Computed values

Q: What does HSE06 give for a rhodium atom occupying a gallium lattice site in indium gallium zinc oxide [P2/m] (Ga and Zn ordered in rows, charge +1, spin 1/2, about Cs symmetry, nucleus: Ga with 4 O at 1.88 to 1.91 Å, 3.15 Å from the atom with the most spin) (remark: the isotropic part lacks core polarization)?
A: The principal ⁶⁹Ga hyperfine value (smallest in size) is -6.25 MHz, the principal ⁶⁹Ga hyperfine value (middle in size) is -7.24 MHz and the principal ⁶⁹Ga hyperfine value (largest in size) is -7.33 MHz.

Q: What does r2SCAN give for an O atom (bonded to 1 Ga and 2 Zn; 3.76 Å from the defect) at interstitial H (charge -1; as a hydroxyl; nearest metals Zn at 2.2 Å, Ga at 2.3 Å, Zn at 2.5 Å, Zn at 2.6 Å and Zn at 2.7 Å) in amorphous Ga-Zn-O with Ga:Zn = 1:5 (remark: such values missed their lab check; a learned potential made the glass; metals trap two of the electrons, and in HSE06 such forms are almost never as stable as charge +1; includes a lasting rearrangement of the glass)?
A: The quadrupole coupling C_Q of ¹⁷O is 2.48 MHz and the field-gradient asymmetry η is 0.86.

Task: estimate the PBE0-D3(BJ)//ωB97X-D3(BJ) result for the complex formed between RhCl(CO)2 and CH3 prior to the gas-phase abstraction yielding Rh(CO)2 and CH3Cl (multiplicity = 2) (remark: not checked against measurements).
Answer: enthalpy at 298 K relative to the separated reactants -104.7 kJ/mol

Task: estimate the r2SCAN+rVV10 result for oxygen vacancy (V_O) in the vicinity of the GeO2/Ge(001) interface (0.6 Å into the amorphous GeO2 from interface 1, total charge 0, reaction: Ge-Ge + H2O → Ge-OH + H-Ge) (remark: one path at one site in one model; an end point may not be fully relaxed; may include a change elsewhere in the stack; not checked against measurements).
Answer: reverse barrier 0.97 eV

Task: estimate the HSE06 ΔSCF on r2SCAN geometries result for a germanium atom occupying an aluminum lattice site neighboring a chlorine atom occupying an oxygen lattice site in corundum (aluminum(III) oxide) (charge 0, atom: Ge with 5 O at 1.95 to 2.42 Å and 1 Cl at 2.46 Å, part of the defect) (remark: such values missed their lab check).
Answer: core-level Ge 2p binding-energy shift (relative to Ge on Al's site at charge +1) -2.28 eV

Q: What does HSE06 on r2SCAN geometries give for a Zn atom (neighbours O at 1.94, 1.99 and 2.01 Å; H at 1.69 Å; nearest metal Zn at 2.59 Å; 1.69 Å from the defect) at interstitial H (charge -1; as H on metal; nearest metals Zn at 1.7 Å, Zn at 1.7 Å, Zn at 2.6 Å, Ga at 2.6 Å and Zn at 3.4 Å) in amorphous Ga-Zn-O with Ga:Zn = 1:2 (remark: such values missed their lab check; a learned potential made the glass; usually not the lowest form at this charge; the sign means little, as η is near 1)?
A: The quadrupole coupling C_Q of ⁶⁷Zn is 17.2 MHz and the field-gradient asymmetry η is 0.94.

Q: What does ωB97M-V/SMD//B3LYP-D4 give for the intermediate in the aqueous cleavage of the Si-N bond of Si(OH)3-NHSi(OH)3 (a cluster model of silicon nitride) by water (helped by H3PO4) (3 further explicit waters, etchant at 1 mol/L, associative path; at this point: adduct)?
A: The Si-N Wiberg bond order (bond to the leaving group) is 0.42, the intrinsic atomic orbital charge on the central Si is 1.86 e and the intrinsic atomic orbital charge on the leaving N is -0.97 e.

Q: What does ωB97M-V/SMD//B3LYP-D4 give for H3O⁺-mediated Si–N hydrolysis in the SiN_x cluster model Si(NH2)(OH)2-NHSiH3 in aqueous acid (explicit solvation by 3 further H2O, 1 mol dm⁻³ etchant, by an associative mechanism) (remark: this method missed its lab check; the change with temperature is unreliable; ωB97M-V's Si-N barriers are far below those from measured etch rates)?
A: The Gibbs energy barrier at 80 °C (largest rise from the reactants or any minimum reached first) is 21.2 kJ/mol, the log10 of the Eyring rate per bond in s⁻¹ (80 °C, 1 mol/L of etchant) is 9.7, the Gibbs energy barrier at 160 °C (largest rise from the reactants or any minimum reached first) is 39.4 kJ/mol and the log10 of the Eyring rate per bond in s⁻¹ (160 °C, 1 mol/L of etchant) is 8.2.

Q: What does RPBE//rev-vdW-DF2 give for the elementary step AlH(CH3)F* + * → AlH(CH3)* + F* on RuAl(100) with Al termination (remark: this method puts whole depositions too far uphill)?
A: The reaction energy (each species adsorbed separately) is 0.64 eV.

Q: What does RPBE at r2SCAN's lattice give for a hydrogen interstitial neighboring a silicon vacancy in beta-trisilicon tetranitride (charge -3, Cs symmetry, local vibrational mode: the 2nd highest of 2 found about its light atoms, a bend or wag of H across its bond to N)?
A: The harmonic wavenumber is 1174 cm-1.

Q: What does transition-state theory with Eckart tunneling on r2SCAN-D4//ωB97X-D3(BJ) give for the abstraction reaction Al(CH3)2Cl + CH3 → Al(CH2)(CH3)Cl + CH4 in the gas phase?
A: The log10 of the rate constant in cm³ molecule⁻¹ s⁻¹ (100 °C, high-pressure limit) is -16.7, the log10 of the rate constant in cm³ molecule⁻¹ s⁻¹ (200 °C, high-pressure limit) is -16.0, the log10 of the rate constant in cm³ molecule⁻¹ s⁻¹ (300 °C, high-pressure limit) is -15.4 and the log10 of the rate constant in cm³ molecule⁻¹ s⁻¹ (400 °C, high-pressure limit) is -15.0.

Q: What does optB88-vdW//rev-vdW-DF2 give for CCC* → C2* + C* on Mo(321) (remark: the same calculation in rev-vdW-DF2 missed its lab check)?
A: The activation barrier from the adsorbed reactant is 0.44 eV.

Q: What does r2SCAN-D4//PBE0-D3(BJ) give for the gas-phase reaction WO2F2 + NH3 → WO2F(NH2) + HF (remark: not checked against measurements)?
A: The reaction enthalpy at 298 K is 38.9 kJ/mol.

Q: What does ωB97M-V/SMD//B3LYP-D4 with no outer waters give for the aqueous [Ta(HCO3)(OH)4(H2O)] complex (distorted octahedral, singlet, ligand bound by 1 O, protonated at O; ligand, in any protonation state: carbonate)?
A: The HOMO energy is -10.803 eV, the LUMO energy (may be a diffuse state) is 0.630 eV, the continuum solvation energy is -198.9 kJ/mol and the dipole moment is 16.67 D.

Task: estimate the rev-vdW-DF2 result for β1-NiZn [P4/mmm].
Answer: energy of a Pm-3m structure above this one 0.016 eV/atom

Q: What does optB88-vdW//r2SCAN+rVV10 give for the reaction MoF6 → MoF5* + F* on 0.50 ML O/W(110) in the (2×1) phase (3-fold hollow sites) (lateral cell area: 1.13 nm²) (remark: r2SCAN+rVV10 missed its lab check on barriers)?
A: The transition-state energy (relative to the separated reactants) is -1.23 eV.

Q: What does LAK on r2SCAN geometries give for interstitial H (charge 0; as H on metal; nearest metals In at 2.0 Å, In at 2.2 Å, Ga at 2.3 Å, In at 2.5 Å and In at 3.3 Å) in amorphous In-Ga-Zn oxide (In:Ga:Zn = 4:2:3) (remark: not checked against measurements; a learned potential made the glass; this form is never the stable one in HSE06)?
A: The standard deviation of the whole ESR pattern from In, Ga and H hyperfine splittings is 25.5 mT, the standard deviation of the whole ESR pattern from In, Ga and H hyperfine splittings (without the nucleus that adds most) is 19.0 mT and the participation ratio of the spin (as a share of a cell of about 170 atoms) is 0.034.

Task: estimate the optB88-vdW//rev-vdW-DF2 result for SiIOH_ads → SiOH_ads + I_ads on silicon-terminated tetragonal WSi2(112) (remark: the same calculation in rev-vdW-DF2 missed its lab check).
Answer: activation barrier from the adsorbed reactant 0.12 eV

Task: estimate the RPBE result for the Σ7 (321)[-111] symmetric tilt grain boundary in fcc Cu (remark: the same calculation in r2SCAN missed its lab check).
Answer: grain boundary energy 0.774 J/m²

Task: estimate the LAK on r2SCAN geometries result for an O atom (bonded to 1 In, 1 Ga and 1 Zn at 1.85 to 2.15 Å) in amorphous oxide with a metal composition of In:Ga:Zn = 2:2:1 (sample 4, generated by quenching, no defect introduced) (remark: such values missed their lab check; a learned potential made the glass).
Answer: quadrupole coupling C_Q of ¹⁷O 3.82 MHz

Task: estimate the harmonic transition-state theory on RPBE//rev-vdW-DF2 result for the loss of one O atom from adsorbed CH3CO to the Al/Co-terminated CoAl(110) surface, leaving CH3C* and O*.
Answer: log10 of the forward rate constant in s⁻¹ (200 °C) 7.5, log10 of the forward rate constant in s⁻¹ (300 °C) 8.5, log10 of the forward rate constant in s⁻¹ (400 °C) 9.1 and log10 of the backward rate constant in s⁻¹ (300 °C, per site at unit coverages) 1.3

Task: estimate the r2SCAN with HSE06 band edges result for a niobium atom occupying a carbon lattice site in 4H-carborundum (Wyckoff 2a site with 4 Si neighbours, mean distance 1.89 Å, under the most favourable growth conditions, Δμ_Nb = -1.08 eV and Δμ_C = -0.33 eV relative to the elemental phases) (remark: not converged with the cell's size; not checked against measurements).
Answer: formation energy with Fermi level at valence band top (charge +2) 5.90 eV, formation energy with Fermi level at valence band top (charge +1) 7.32 eV, formation energy with Fermi level at valence band top (charge -1) 12.64 eV and formation energy with Fermi level in mid gap 8.89 eV

Task: estimate the r2SCAN+rVV10 result for polar orthorhombic (Pca2_1) ZrO2, Ta on 12.5% of cation sites, compensating cation vacancies on 3.12% of cation sites (stress-free, single Zr27Ta4O64 special quasirandom structure, collective polarization reversal through the nonpolar tetragonal intermediate) (remark: not checked against measurements).
Answer: switching barrier 42.3 meV per formula unit, energy of the reversed state relative to the start, with the dopants left in place 8.4 meV per formula unit and spontaneous polarization (half the charge switched along c) 55.2 μC/cm²

Q: What does binary-encounter-Bethe (BEB) theory on Hartree-Fock orbitals with an ωB97M-V threshold give for gaseous MoCp2F (name: bis(cyclopentadienyl)fluoromolybdenum) (remark: not checked against measurements; its ionization threshold is unsure; Hartree-Fock's electronic state may differ from DFT's)?
A: The peak total electron-impact ionization cross section is 26.9 Å² and the electron energy at the peak of the ionization cross section is 78 eV.

Q: What does r2SCAN ΔSCF on r2SCAN+rVV10 geometries give for an N atom (bonded to 2 C and Si, and to Hf of the surface) of intact adsorbed SiMe2(NMe2)2 on hydroxylated monoclinic HfO2 (-111) facet with 2.3 terminal OH and 2.3 μ-OH groups per nm² (at a coverage of 0.76/nm²) (remark: its lab check passed, but had no case like this)?
A: The core-level N 1s binding energy (from the vacuum level of the adsorbate-free surface, calibrated to one measured line) is 404.07 eV.

Q: What does r2SCAN+rVV10 give for an isolated Mo adatom on 2 ML of pseudomorphic Au on Ru(0001) (remark: this method missed its lab check on metal adatoms; the added element's arrangement is assumed)?
A: The adsorption energy from the free atom (negative if bound) is -2.681 eV.

Q: What does r2SCAN-D4//ωB97X-D3(BJ) give for gaseous IrCl3 (name: iridium trichloride)?
A: The electronic energy of the singlet relative to the triplet is 0.33 eV.

Q: What does scalar-relativistic Hartree-Fock give for the Te–Ba pair (neutral atoms, isolated) (most stable electronic state found, E = 0 for the dissociated atoms) (remark: not checked against measurements)?
A: The interaction energy (2.4 Å apart) is 0.821 eV and the interaction energy (2.6 Å apart) is -0.949 eV.

Task: estimate the r2SCAN ΔSCF on HSE06 geometries result for the mean line of the regular Al atoms inside the amorphous Al2O3 in a stack of a-Al2O3/a-SiO2 stack (remark: one small model of the interface).
Answer: core-level Al 2p binding energy (from the valence band maximum of amorphous Al2O3, calibrated to one measured line) 72.88 eV

Task: estimate the HSE06//r2SCAN+rVV10 result for hydroxylated bixbyite In2O3(111), with 3.4 bridging OH per nm², after replacing 0.6 OH per nm² by Br (1.78 nm² cell).
Answer: highest occupied level of the slab's upper half (relative to vacuum) -6.81 eV and lowest unoccupied level of the slab's upper half (relative to vacuum) -4.05 eV

Q: What does HSE06 give for a native oxygen interstitial neighboring a native oxygen interstitial in alpha-quartz silicon(IV) oxide (charge -1, spin 1/2, about C1 symmetry, nucleus: Si with 5 O at 1.63 to 1.97 Å, 2.72 Å from the atom with the most spin) (remark: the isotropic part lacks core polarization)?
A: The principal ²⁹Si hyperfine value (smallest in size) is 4.54 MHz, the principal ²⁹Si hyperfine value (middle in size) is 7.02 MHz and the principal ²⁹Si hyperfine value (largest in size) is 7.25 MHz.

Q: What does LAK on r2SCAN geometries give for an O atom (neighbours Ga at 1.85 Å (which has 4 O), Ga at 1.97 Å (5 O), Ga at 1.99 Å (5 O); 1.47 Å from the defect) at an O vacancy (charge +1; the missing O was bonded to 3 Ga; nearest metals Ga at 1.7 Å, Ga at 2.1 Å, Ga at 2.4 Å, Ga at 3.2 Å and Ga at 3.4 Å) in Ga2O3 with an amorphous structure (remark: a learned potential made the glass; this form is never the stable one in HSE06)?
A: The net s spin on the atom (in its PAW sphere) is 0.012 electrons and the net p spin on the atom (in its PAW sphere) is 0.070 electrons.